First-principles data

- Ti2RuZn (P4/mmm): DFT-r2SCAN colour CIELAB (L*) 79, colour CIELAB (a*) 2, colour CIELAB (b*) 5, colour CIELAB (C*) 5
- orthorhombic La$_{4}$NSbSe$_{2}$ (Cmcm): r²SCAN+rVV10 colour CIELAB (L*) 59, colour CIELAB (a*) 0.00, colour CIELAB (b*) -4, colour CIELAB (C*) 4
- orthorhombic PSn$_{2}$ (Cmcm): DFT-r2SCAN colour CIELAB (L*) 89, colour CIELAB (a*) 0.00, colour CIELAB (b*) -1, colour CIELAB (C*) 1
- tetragonal Co$_{2}$RhZr$_{5}$ (I4/mcm): DFT-r2SCAN colour CIELAB (L*) 81, colour CIELAB (a*) 0.00, colour CIELAB (b*) 3, colour CIELAB (C*) 3
- monoclinic GaSr$_{2}$Zn$_{2}$ (C2/c): DFT-r2SCAN colour CIELAB (L*) 82, colour CIELAB (a*) 1, colour CIELAB (b*) 7, colour CIELAB (C*) 7
- LiAuSb (F-43m): DFT-r2SCAN colour CIELAB (L*) 72, colour CIELAB (a*) 29, colour CIELAB (b*) 49, colour CIELAB (C*) 57
- rhombohedral AlCu$_{6}$ (R$\bar{3}$): DFT-r2SCAN colour CIELAB (L*) 86, colour CIELAB (a*) 4, colour CIELAB (b*) 13, colour CIELAB (C*) 13
- monoclinic Ga$_{3}$RuSc$_{3}$ (C2/m): DFT-r2SCAN colour CIELAB (L*) 76, colour CIELAB (a*) 1, colour CIELAB (b*) 4, colour CIELAB (C*) 4
- orthorhombic PtRhV (Cmcm): DFT-r2SCAN colour CIELAB (L*) 85, colour CIELAB (a*) -2, colour CIELAB (b*) 1, colour CIELAB (C*) 2
- orthorhombic PtTaTe$_{5}$ (Cmcm): r²SCAN+rVV10 colour CIELAB (L*) 71, colour CIELAB (a*) -1, colour CIELAB (b*) 3, colour CIELAB (C*) 3
- CaY2Pd3Al3 (Amm2): DFT-r2SCAN colour CIELAB (L*) 74, colour CIELAB (a*) 6, colour CIELAB (b*) 4, colour CIELAB (C*) 7
- tetragonal IrRh$_{2}$Ta (P4/mmm): DFT-r2SCAN colour CIELAB (L*) 82, colour CIELAB (a*) -3, colour CIELAB (b*) 1, colour CIELAB (C*) 4